CsTi2F6 [C2/c]
functional: r2SCAN+U
enthalpy of formation: -3.47 eV per atom

SrV3S6 [C2/m]
functional: r²SCAN
maximum local magnetic moment: 1.55 μB
saturation magnetisation μ_0M_s: 0.27 T

orthorhombic KSCN
functional: r2SCAN+rVV10
enthalpy of formation: -0.54 eV per atom
expt.: formation enthalpy = -200.2 kJ/mol (298 K)

gamma-LiIO3
functional: GGA-PBE
computed energy band gap: 3.59 eV
expt.: LiIO3 (P63): band gap = 4.0 eV (298 K)

Cr2S2Cl [Pnma]
functional: r²SCAN
enthalpy of formation: -1.09 eV per atom

GdCoIr2B2 [P6222]
functional: r²SCAN
shear modulus: 129.9 GPa
modulus of elasticity in tension: 328 GPa

Hg3(AsO4)I [P21]
functional: HSE06+D3
net magnetic moment μ: 0.00 μ_B/atom

Sr2Rh3CuP4 [P-4m2]
functional: r²SCAN
enthalpy of formation: -0.92 eV per atom

Lu2OSe2 [P21/m]
functional: r2SCAN+rVV10
mass density: 8.22 g cm⁻³
cohesion energy: 6.21 eV per atom

SrB3PO8 [P212121]
functional: G0W0 from r2SCAN, before the exciton
computed Eg (G0W0, no excitonic correction): 9.33 eV

HgRe2O8 [P-3]
functional: r2SCAN+rVV10
cell volume per atom: 17.3 Å^3/atom

Ra2GaSbO6 [Fm-3m]
functional: r²SCAN
enthalpy of formation: -2.29 eV per atom

LiCo2S2 [P4mm]
functional: r²SCAN
cell volume per atom: 16.1 Å^3/atom

RaBa2ScS4F [I4/mcm]
functional: r²SCAN
computed smallest direct gap: 2.95 eV

Co2Ge2Si [P-3m1]
functional: r²SCAN
enthalpy of formation: -0.06 eV per atom

Sc3NiC4 [Immm]
functional: GGA-PBE
mass density: 4.48 g cm⁻³
E_hull (compound itself excluded from the hull): -18 meV atom⁻¹
cohesion energy: 6.51 eV per atom
DOS at the Fermi level: 0.27 per eV per atom

MgPo [P63mc]
functional: an optimally tuned hybrid (PBE-based)
tuned short-range exact-exchange mixing parameter: 44.0 %
Wannier spread Ω of the orbital used for tuning: 3.14 Å²

NO2 [P1], no spin
functional: r2SCAN+rVV10
computed smallest direct gap: 2.20 eV

La2FeMoO8 [I-4]
functional: r2SCAN+U
net magnetic moment μ: 0.33 μ_B/atom

Tl4PtS2Cl2 [Pbam]
functional: r²SCAN
net magnetic moment μ: 0.00 μ_B/atom

Al(OH)F2 [Pnma]
functional: GGA-PBE
mass density: 2.78 g cm⁻³
E_hull (compound itself excluded from the hull): 24 meV atom⁻¹
cohesion energy: 4.90 eV per atom

SrB2O3F2 [P21]
functional: HSE
cell volume per atom: 10.0 Å^3/atom

LiMo3S3 [P63/m]
functional: r²SCAN
enthalpy of formation: -0.83 eV per atom

Ba2SnP4 [I-42d]
functional: r²SCAN
computed energy band gap: 0.91 eV

CsLiS [P4/nmm]
functional: r2SCANh
net magnetic moment μ: 0.00 μ_B/atom

Ca2HfSe4 [I-42d]
functional: r²SCAN
net magnetic moment μ: 0.00 μ_B/atom

CsHg2 [I4/mcm]
functional: r²SCAN
cell volume per atom: 41.8 Å^3/atom

ZnMnFeO4 [C2/c]
functional: r2SCAN+U
remark: the magnetic order is undecided
maximum local magnetic moment: 3.98 μB
saturation magnetisation μ_0M_s: 0.15 T
E(lowest non-FM order) − E(FM): -34 meV per magnetic atom

PbF2 [P63mc]
functional: HSE
net magnetic moment μ: 0.00 μ_B/atom

NaCaPt2Cd [Imm2]
functional: r²SCAN
net magnetic moment μ: 0.00 μ_B/atom

KYbSi2O6 [C2/c]
functional: r²SCAN
maximum local magnetic moment: 0.94 μB
saturation magnetisation μ_0M_s: 0.00 T
E(lowest non-FM order) − E(FM): -1 meV per magnetic atom

Cs2O [Pnma]
functional: r²SCAN
mass density: 4.57 g cm⁻³
E_hull (compound itself excluded from the hull): 34 meV atom⁻¹
cohesion energy: 2.48 eV per atom
expt.: Cs2O (R-3m): density = 4.65 g/cm³, cohesive energy = 173 kcal/mol (atomization energy per formula unit)